bare TiN(100), reaction MoCl5 → MoCl4* + Cl* at a full inhibitor layer of phenol (bound by phenol → C6H5O* + ½ H2; 5.6 per nm²), less one molecule per cell,, 1.78 nm² cell by r2SCAN+rVV10 → Bader charge on the reacting Ti atom in the transition state 1.75 e, Bader charge on the reacting N atom in the transition state -1.69 e, Bader charge on the reacting Mo atom in the transition state 1.41 e, Bader charge on the reacting Cl atom in the transition state -0.62 e